| Crystal | Space group | Case | Functional | Remark | Result |
|---|---|---|---|---|---|
| Cl-terminated Si(100)-(2×1) (one Cl per dimer atom) | - | one impact of a neutral 25 eV F atom, perpendicular incidence, target point 0.1 Å from the highest Si, line 0.75 Å from Cl lying 1.9 Å above the top and 0.10 Å from Si lying at the top, substrate at 0 K, snapshot at the projectile's force maximum | DFT-r2SCAN | not checked against measurements; one trajectory, not a mean | potential energy (relative to the slab at rest and the projectile far away) 9.50 eV |
| hydroxylated monoclinic HfO2(-111), with 2.3 terminal OH and 2.3 bridging OH per nm² | - | band of the O-Si stretch of SiH bonded to Hf and two O (one mode per cell) at the reacting site after the step O-H* + SiH3(NSi2H6) → O-SiH3* + disilazane, 1.3 nm² cell | DFT-PBEsol | the product may have lower forms | mean length of the stretching bonds 1.717 Å |
| bare Co(0001) surface | - | reaction SiH2Cl2 → SiH2Cl* + Cl* (dissociative adsorption), 0.84 nm² simulation cell | r2SCAN+rVV10 | not checked against measurements | reaction energy (from the separated reactants to the product) -2.38 eV |
| bare MgO(100) | - | reaction NH3 → NH2* + H* (dissociative adsorption), 1.41 nm² cell | HSE06-D3(BJ)//r2SCAN+rVV10 | not checked against measurements | adsorption energy before reaction (negative if bound) -0.67 eV |
| TiI4 adsorbed on Al-terminated γ-TiAl(110) precovered with 8.8 H per nm² | - | periodic surface cell of 1.37 square nanometres | rev-vdW-DF2 | - | shortest bond from adsorbate Ti to surface Al 2.69 Å; shortest bond from adsorbate Ti to surface Ti 3.40 Å; shortest bond from adsorbate I to surface Al 2.71 Å; longest Ti-I bond length within the adsorbate 2.98 Å |
| ZnO | - | bromine-on-oxygen substitution (BrO), defect charge +1, conc. 1E20 cm-3, w/o free-carrier scattering, directional avg. | PBEsol (partly with r2SCAN force constants) + T-matrix and Boltzmann transport | the same calculation in r2SCAN missed its lab check on dopants that give free carriers | lattice thermal conductivity at 300 K (with only the defect's mass change) 40.0 W/(m K) |
| beta-Ga2O3 | C2/m | Al on Ga's site next to Mg on Ga's site, charge 0, spin 1/2, on the Ga site with 6 O at a mean 2.00 Å and the Ga site with 6 O at a mean 2.00 Å, about C1 symmetry, nucleus: O with 1 Ga at 1.93 Å, 1 Al at 2.00 Å and 1 Mg at 2.17 Å, with the most spin | DFT-HSE06 | - | net p spin on the atom (in its PAW sphere) 0.683 electrons |
| gas-phase e⁻ + W(CO)5(OC4H8) → [W(CO)5]⁺ + OC4H8 + 2 e⁻ | - | thf: tetrahydrofuran | r2SCAN-D4//ωB97X-D3(BJ) | not checked against measurements | thermochemical threshold energy at 0 K 9.84 eV |
| amorphous 1:2:1 indium-gallium-zinc oxide | - | O atom (neighbours Ga at 1.92 Å (which has 4 O), In at 2.23 Å (4 O), In at 2.23 Å (6 O); 3.18 Å from the defect) at an O vacancy with one H 3.8 Å away (charge 0; as H on metal; the missing O was bonded to 1 In and 2 Ga; the metals nearest to the vacant site are In at 1.5 Å, Ga at 1.8 Å, Zn at 2.3 Å, Ga at 2.8 Å and Zn at 3.7 Å) | LAK on r2SCAN geometries | not checked against measurements; a learned potential made the glass; this form is never the stable one in HSE06 | isotropic ¹⁷O hyperfine coupling -40.1 MHz; principal ¹⁷O hyperfine value (smallest in size) -24.3 MHz; principal ¹⁷O hyperfine value (middle in size) -24.9 MHz; principal ¹⁷O hyperfine value (largest in size) -71.0 MHz |
| hexagonal Ti | P63/mmc | freestanding (10-10) thin film (t = 1.27 nm), 10 atomic layers, Ti termination top and bottom, bulk-truncated d_12 = 0.85 Å | PBEsol on rescaled r2SCAN geometries | not checked against measurements | excess energy over the bulk crystal (0 K) 0.369 eV/atom; excess energy per nominal surface area (0 K) 2.22 J/m² |
| (101) face of α-cristobalite (SiO2) bearing 4.9 single silanols (≡Si–OH) per square nanometre | - | reaction O-GaEt(OH)* + H2O → O-Ga(OH)2* + C2H6 (co-reactant's ligand exchange; following O-H* + GaEt3 → O-GaEt2* + C2H6 and then O-GaEt2* + H2O → O-GaEt(OH)* + C2H6; the grafted Ga is bonded to one O and one OH of the surface), computational cell spanning 1.63 nm^2 | HSE06-D3(BJ)//r2SCAN+rVV10 with a CCSD(T) cluster correction | not checked against measurements; includes a rearrangement of the surface | adsorption energy before reaction (negative if bound) -0.96 eV |
| Si vacancy near the interface between SiO2 and relaxed Si0.75Ge0.25(001) | - | 1.2 Å into the Si0.75Ge0.25 from interface 1, at a site bonded to 1 Ge + 1 O + 2 Si | HISS | one site in one model; shallow levels aren't counted; includes a wider rearrangement of the stack; the carrier is trapped on other atoms nearby; its rebonding leaves an atom further out short of a bond | stable charge with the Fermi level at the VBM of Si0.75Ge0.25 1 e; stable charge with the Fermi level at the CBM of Si0.75Ge0.25 -1 e |
| AlN | - | gallium-on-aluminum substitution adjacent to an oxygen-on-nitrogen substitution (GaAl–ON), net charge 0, electron spin 1/2, roughly Cs local symmetry | DFT-HSE06 | this charge is never the stable one | net spin on all the Al atoms 0.15 electrons; net spin on all the Ga atoms 0.39 electrons; net spin on all the N atoms 0.30 electrons; net spin on all the O atoms 0.15 electrons |
| amorphous 1:3:6 indium-gallium-zinc oxide | - | O atom (bonded to 1 In and 3 Zn; 3.70 Å from the defect) at interstitial H (charge +1; as a hydroxyl; nearest metals Ga at 2.5 Å, Zn at 2.6 Å, In at 3.0 Å, Zn at 3.0 Å and Zn at 3.1 Å) | HSE06 on r2SCAN geometries | such values missed their lab check; a learned potential made the glass | quadrupole coupling C_Q of ¹⁷O 1.14 MHz |
| Hf0.5Zr0.5O2 + 6.25 at.% Er (cation basis), orthorhombic Pbca, antipolar, with 1.56% of O sites empty to balance the dopant charge | - | in-plane lattice fixed to the polar phase's (111) plane at +2% biaxial strain, most stable orientation of this phase, one Hf15Zr15Er2O63 special quasirandom structure | r2SCAN+rVV10 | - | volume per cation site 34.41 Å³; mean in-plane stress (positive if tensile) 7.3 GPa |
| isolated N2 molecule on an unsupported 1H-MoS2 monolayer containing a vacancy of one Mo together with all six of its S neighbours | - | chemisorbed | rev-vdW-DF2 on r2SCAN+rVV10 geometries | one such state, which may not be the lowest | size of the largest atomic moment that opposes the main one (in its PAW sphere) 0.35 μB; size of the largest atomic moment (in its PAW sphere) 0.36 μB |
| the gas-phase oxidative addition Ir(hfac)(CO)2 + CH3OH → IrH(CH3O)(hfac)(CO)2 | - | hfac: hexafluoroacetylacetonate | PW6B95-D3(BJ)//ωB97X-D3(BJ) | the same calculation in ωB97M-V missed its lab check on activation energies | activation enthalpy at 298 K (from separated reactants, singlet path) 161.9 kJ/mol |
| amorphous 2:3:1 indium-gallium-zinc oxide | - | Ga atom (bonded to 4 O at 1.85 to 1.87 Å), melt-quench model no. 4, without defects | DFT-r2SCAN | such values missed their lab check; a learned potential made the glass; the sign means little, as η is near 1 | quadrupole coupling C_Q of ⁷¹Ga 11.9 MHz; field-gradient asymmetry η 0.99 |
| amorphous In-Ga-O with In:Ga = 1:5 | - | O atom (bonded to 2 In and 1 Ga; 3.21 Å from the defect) at interstitial H (charge +1; as a hydroxyl; nearest metals Ga at 2.5 Å, Ga at 2.6 Å, In at 2.8 Å, Ga at 2.8 Å and Ga at 2.8 Å) | DFT-r2SCAN | such values missed their lab check; a learned potential made the glass; includes a lasting rearrangement of the glass | quadrupole coupling C_Q of ¹⁷O 4.68 MHz; field-gradient asymmetry η 0.56 |
| gas-phase electron-impact process WOCl4·py + e⁻ → WOCl4 + py⁺ + 2 e⁻ | - | py: pyridine | PBE0-D3(BJ)//ωB97X-D3(BJ) | not checked against measurements | thermochemical threshold energy at 0 K 9.95 eV |
| amorphous Ga-Zn-O with Ga:Zn = 1:5 | - | Zn atom (bonded to 4 O and 1 H; to 4 O without the defect; 1.77 Å from the defect) at an O vacancy holding one H (charge -1; as H on metal; the missing O was bonded to 1 Ga and 3 Zn; nearest metals Ga at 1.7 Å, Zn at 1.8 Å, Zn at 2.3 Å, Zn at 2.6 Å and Zn at 3.1 Å) | LAK on r2SCAN geometries | such values missed their lab check; a learned potential made the glass; it may ionize in a larger cell; metals trap two of the electrons, and in HSE06 such forms are almost never as stable as charge +1; the sign means little, as η is near 1 | quadrupole coupling C_Q of ⁶⁷Zn -23.9 MHz |
| bare amorphous Al2O3 | - | one impact of a neutral 15 eV Ar atom, impinging along the normal, 0.1 Å from the highest Al atom, its line 0.10 Å from an Al 0.5 Å down from the top and 1.69 Å from an O at the top, 0 K slab, depth counted downward from the host's highest atom, negative above it | r2SCAN molecular dynamics | one trajectory, not a mean; a learned potential made the glass | distance from the projectile to its nearest atom (at 1.3 fs) 3.79 Å; distance from the projectile to its nearest atom (at 8.9 fs) 3.22 Å; distance from the projectile to its nearest atom (at 16.6 fs) 2.58 Å; distance from the projectile to its nearest atom (at 24.4 fs) 1.94 Å; distance from the projectile to its nearest atom (at 31.7 fs) 1.59 Å; distance from the projectile to its nearest atom (at 41 fs) 2.09 Å |
| (10-10) face of GaN whose topmost Ga atoms each carry one NH2 and whose topmost N atoms each carry one H | - | band of the symmetric N-H stretch of weakly hydrogen-bonded NH2 bonded to Ga and Hf (one mode per cell) at the reacting site after the step N-H* + HfCl4 → N-HfCl3* + HCl, slab model with a cell area of 1.0 nm² | r2SCAN+rVV10 | the product may have lower forms; rough for a hydrogen-bonded group | anharmonic wavenumber (Morse estimate) 3234 cm-1 |
| amorphous Ga-Zn-O with Ga:Zn = 5:1 | - | O atom (neighbours Ga at 1.85 Å (which has 4 O), Ga at 1.85 Å (4 O), Zn at 1.99 Å (5 O)), melt-quench model no. 6, without defects | HSE06 ΔSCF on r2SCAN geometries | not checked against measurements; a learned potential made the glass | core-level O 1s binding-energy shift (relative to its element's mean in the defect-free film) 0.01 eV |
| rutile GeO2 | - | mercury-on-germanium substitution (HgGe), μ_tot(q = -1) = 1 μB, μ_tot(q = -2) = 0 μB | HISS | such values missed their lab check | vertical emission energy if radiative (electron capture at charge -1) 1.03 eV; vertical photoionization energy (electron release from charge -2) 3.16 eV; vertical emission energy if radiative (hole capture at charge -2) 1.88 eV; vertical photoionization energy (hole release from charge -1) 4.01 eV |
| β-Si3N4 | P63/m | interstitial Ir, charge +2, spin 1/2, about Ci symmetry, nucleus: Si with 4 N at 1.72 to 1.81 Å, 3.45 Å from the atom with the most spin, mean of 2 alike | r2SCAN on HSE06 geometries | the isotropic part lacks core polarization | isotropic ²⁹Si hyperfine coupling a 1.74 MHz; axial ²⁹Si hyperfine coupling b (A∥ = a + 2b) -0.31 MHz |
| NH2(ads) on RuAl(110), mixed Al–Ru termination | - | periodic surface cell of 1.01 square nanometres | rev-vdW-DF2 | not checked against measurements | mean formation energy per adsorbate (13.8 per nm², against NH3(g) and H2(g)) -0.13 eV |
| HfZrO4 | P-1 | beryllium-on-hafnium substitution (BeHf), atomically ordered alloy | DFT-HSE06 | the host's gap may be too narrow | transition level above valence band (+2/+1) 1.23 eV; transition level below conduction band (+2/+1) 4.21 eV |
| GaAs | - | silicon-on-arsenic substitution adjacent to the arsenic vacancy (SiAs–VAs), charge +1, spin 1/2, about Cs symmetry, nucleus: Ga with 3 As at 2.45 to 2.46 Å, with the most spin | r2SCAN on HSE06 geometries | this charge is never the stable one | net spin on the atom (in its Voronoi cell) 0.389 electrons |
| adsorbed SiH3CH3 on the mixed Ru/Si-terminated (110) surface of CsCl-type RuSi with a precoverage of 13.4 O atoms per nm² | - | periodic surface cell of 0.97 square nanometres | rev-vdW-DF2 | the surface itself rearranges; the layer rearranges into a lower form than its reference; it may split as it lands; may include a further rebuilding of the surface | C-H bond length within the adsorbate 1.10 Å; C-Si bond length within the adsorbate 1.88 Å; longest Si-H bond length within the adsorbate 1.50 Å |
| OOH adsorbed on Ir(111) with a precoverage of 2.9 CH2CHCH2 nm⁻² | - | periodic surface cell of 1.03 square nanometres | rev-vdW-DF2 | an adsorbed state may be short-lived | net Bader charge on the adsorbate -0.47 e; work function change on adsorption 0.48 eV; highest harmonic wavenumber of the adsorbate 3074 cm-1 |
| crystalline CrF3 | R-3c | etch reaction CrF3(s) + CH4(g) → CrF2(CH3)(g) + HF(g) | r2SCAN+rVV10 | - | overall reaction energy per atom removed 5.20 eV |